r²SCAN gives NaLiBaSnO$_4$ [I$\bar{4}$, No. 82] a volume of 14.9 Å³/atom.
PBEsol predicts that NbCu$_5$ [Cmmm, No. 65] has a lowest q = 0 optical phonon frequency ν$_{opt}$ (minus sign if imaginary) of -46.32 1/cm.
PBEsol predicts that SrNiBr$_6$ [R$\bar{3}$m, No. 166] (remark: without LO-TO splitting) has a highest phonon wavenumber at q = 0 (without LO–TO splitting) of 260 1/cm.
r²SCAN predicts that Ag$_3$Cu [P6$_3$/mmc, No. 194] has an intrinsic resistivity at 300 K of 2.9 uOhm cm.
LDA gives BiSbAs$_2$ [R3m, No. 160] (under uniaxial strain of -0.5% in the [1$\bar{1}$00] direction) a lowest q = 0 optical phonon frequency ν$_{opt}$ (minus sign if imaginary) of 50.85 1/cm.
HSE06 gives Pt$_5$GaP [P4/mmm, No. 123] (under uniaxial strain of -1.5% in the [110] direction) a lowest q = 0 optical phonon frequency ν$_{opt}$ (minus sign if imaginary) of 60.05 1/cm.
r²SCAN predicts that ScPdIn5 [P4/mmm] has a cell parameter a of 4.641 angstrom, a c-axis length of 7.254 angstrom, a density of 7.709 g/cm³ and an average nearest-neighbour interatomic distance of 2.878 angstrom.
r²SCAN predicts that ordered KIn$_{0.5}$Ga$_{0.5}$H$_2$ [Amm2, No. 38] has a low-frequency dielectric constant of 8.9.
r2SCAN+D3(BJ) predicts that Ba2AgCu [P4/mmm] has a volume of 31.4 Å³/atom.
r²SCAN gives Rb$_2$AgAsF$_6$ [Fm$\bar{3}$m, No. 225] a density of 4.458 g/cm³, an average nearest-neighbour interatomic distance of 2.299 angstrom, a cell parameter a of 8.865 angstrom and an average distance from the Ag site to its 6 nearest neighbors of 2.386 angstrom.
MACE-MPA-0 (machine-learned potential) gives FeRhCu$_4$ [Amm2, No. 38] (remark: without LO-TO splitting) a highest phonon wavenumber at q = 0 (without LO–TO splitting) of 231 1/cm.
HSE06+D3(BJ) predicts that BiHAt2 [P63/mmc] has a calculated energy band gap of 1.22 eV.
r²SCAN predicts that TaV$_2$MoSe$_6$ [R3, No. 146] (at a pressure of 5 GPa) (remark: doubtful) has a maximum site-projected spin moment of 2.197 μB.
rVV10 predicts that PbGe$_2$Br$_6$ [C2/m, No. 12] has a heat of formation of -0.97 eV atom⁻¹.
r²SCAN predicts that ordered Mg$_{0.5}$Zn$_{3.5}$S$_3$O [P3m1, No. 156] has a low-frequency dielectric constant of 8.9.
DD-r2SCANH predicts that PdSnSeS2 [C2/m] has a calculated energy band gap of 1.86 eV.